DFT results

At the r2SCAN meta-GGA level, B8C8Nb5Ta6V3 (#8) shows a density of 10.05 g/cm³, an energy above competing phases of -2 meV/atom, a cohesive energy of 7.58 eV/atom and a states at Fermi level of 0.19 per eV per atom.
According to r²SCAN+D4, GeHf2Te2 (#194) has a density of 8.58 g/cm³, an energy above competing phases of 58 meV/atom and a states at Fermi level of 0.24 per eV per atom.
At the r2SCAN meta-GGA level, Mo2ScW (#225) shows a density of 10.61 g/cm³, an energy above competing phases of 146 meV/atom, a cohesive energy of 5.67 eV/atom and a states at Fermi level of 0.97 per eV per atom.
According to DFT (PBEsol), As5Ca2CsCu9 (#187) has a density of 6.44 g/cm³, an energy above competing phases of 8 meV/atom and a states at Fermi level of 0.15 per eV per atom.
According to r²SCAN+rVV10, tetragonal LaC2 (I4/mmm) has a density of 5.32 g/cm³, an energy above competing phases of -17 meV/atom, a cohesive energy of 6.88 eV/atom and a states at Fermi level of 0.33 per eV per atom. In experiments on it, the density is 5290 kg/m³ (CaC2 type).
According to r2SCAN meta-GGA, Al2InO6Sc (#11) has a density of 4.47 g/cm³, an energy above competing phases of 35 meV/atom and a cohesive energy of 6.10 eV/atom.
According to r2SCAN meta-GGA, AsO5Ta (#14) has a density of 5.17 g/cm³, an energy above competing phases of -61 meV/atom and a cohesive energy of 5.76 eV/atom.
At the r2SCAN meta-GGA level, GaO8TaZr2 (#82) shows a density of 7.17 g/cm³, an energy above competing phases of 21 meV/atom and a cohesive energy of 6.94 eV/atom.
According to r2SCAN meta-GGA, Hf4N4Tl3Zr2 (#194) has a density of 12.30 g/cm³, an energy above competing phases of 124 meV/atom, a cohesive energy of 5.92 eV/atom and a states at Fermi level of 0.60 per eV per atom.
At the r²SCAN+rVV10 level, ClHOZn (#186) shows a density of 3.96 g/cm³, an energy above competing phases of 30 meV/atom and a cohesive energy of 3.39 eV/atom.
At the DFT (PBEsol) level, As2MoNbS4 (#14) shows a density of 5.19 g/cm³, an energy above competing phases of 42 meV/atom and a states at Fermi level of 0.34 per eV per atom.
At the r²SCAN+rVV10 level, BaO7Pr2Sc2 (#136) shows a density of 6.02 g/cm³ and an energy above competing phases of -35 meV/atom.
According to r2SCAN meta-GGA, Au5Ba3Mg (#62) has a density of 9.20 g/cm³, an energy above competing phases of 24 meV/atom, a cohesive energy of 3.52 eV/atom and a states at Fermi level of 0.44 per eV per atom.
At the r2SCAN meta-GGA level, Ca5Zn7Mo6O30 (P-1) shows a density of 3.63 g/cm³, an energy above competing phases of 124 meV/atom and a cohesive energy of 5.17 eV/atom.
At the r2SCAN meta-GGA level, Hf2In2N (#194) shows a density of 10.68 g/cm³, a cohesive energy of 5.36 eV/atom and a states at Fermi level of 0.378 per eV per atom.
At the r2SCAN meta-GGA level, IrB2 (Pmmn) shows a density of 12.43 g/cm³, an energy above competing phases of 59 meV/atom, a cohesive energy of 6.62 eV/atom and a states at Fermi level of 0.26 per eV per atom.
According to r2SCAN meta-GGA, epsilon-Ti2N (P42/mnm) has a density of 4.95 g/cm³, an energy above competing phases of -52 meV/atom, a cohesive energy of 6.18 eV/atom and a states at Fermi level of 0.45 per eV per atom. When it is measured, the density is 4.913 g/cm³ (X-ray density).
At the r²SCAN+D4 level, Ti3C2Bi2 (R-3m) shows a density of 8.21 g/cm³ and a states at Fermi level of 0.351 per eV per atom.
According to r²SCAN+rVV10, wurtzite BeS (P63mc) has a density of 2.37 g/cm³, an energy above competing phases of 8 meV/atom and a cohesive energy of 4.71 eV/atom. As measured, BeS (F-43m) has a cohesive energy of 824 kJ/mol (heats of formation). As measured, BeS (cubic, F-43m) has a density of 2.36 g/cm³ (298 K).
According to r²SCAN+rVV10, InTa7Te2 (#123) has a density of 12.42 g/cm³, an energy above competing phases of 55 meV/atom, a cohesive energy of 6.72 eV/atom and a states at Fermi level of 0.63 per eV per atom.
At the DFT (PBEsol) level, Nb2MoO3 (P4/mmm) shows a density of 7.64 g/cm³, an energy above competing phases of 156 meV/atom and a states at Fermi level of 0.55 per eV per atom.
According to r2SCAN meta-GGA, Ba3SSi4 (#140) has a density of 3.90 g/cm³, an energy above competing phases of -29 meV/atom and a cohesive energy of 4.44 eV/atom.
At the r2SCAN meta-GGA level, GdO48Sn22Ta (#35) shows a density of 7.02 g/cm³, an energy above competing phases of 20 meV/atom and a cohesive energy of 5.04 eV/atom.
According to r2SCAN meta-GGA, In4Pt2Th5 (#55) has a density of 11.35 g/cm³, an energy above competing phases of 23 meV/atom, a cohesive energy of 5.36 eV/atom and a states at Fermi level of 0.66 per eV per atom.